Computed values

Q: What does r2SCAN+rVV10 give for a surface O atom (bonded to 2 H and Hf; donating an H bond to O; 1.1 Å below the adsorbate-free surface's top heavy atom) beside intact adsorbed TaCl5 on amorphous HfO2 bearing 6.7 OH groups per square nanometer (θ = 0.84 nm⁻²) (remark: one small patch, and a learned potential made the glass; a bond of the surface opens)?
A: The d_min(O–H) is 0.96 Å, the longest O-H bond distance is 1.03 Å, the bond distance R(O–Hf) is 2.17 Å and the H···A contact length of the donated hydrogen bond (A = O) is 1.45 Å.